Within DFT-r2SCAN, Ag1 Al5 Ni1 Rh1 [P3m1] (at 4 GPa) is found to have a volume of 14.7 Å³ per atom.

Within BEEF-vdW, Nb5Sb [Cmmm] is found to have a density of states within about 0.2 eV of the Fermi level of 0.860 states/eV per atom.

Mg2 O1 Sc6 [Fm-3m] was studied in r²SCAN+D3(BJ)-ATM, where its volume equals 20.6 Å³ per atom.

Within DFT-r2SCAN, Ge6Si3C [R3m] is found to have a formation energy of 0.27 eV per atom.